Simulation summary

α-cristobalite-type SiO2(101) with a surface chlorine concentration of 4.9 × 10¹⁸ atoms m⁻², surface Si atom (bonded to 3 O, and to C of the adsorbate; 2.3 Å below the adsorbate-free surface's top heavy atom) beside reacted AlMe2Cl (split into CH3AlCl2 (with Cl from the slab, on Cl) and CH3 (on Si)), surface coverage 0.61 nm⁻² | r2SCAN on r2SCAN+rVV10 geometries (remark: other products may be lower) | ground-state q_Bader(Si): 3.12 e | Bader charge on Si in the core-hole state, including the charge of the hole: 3.00 e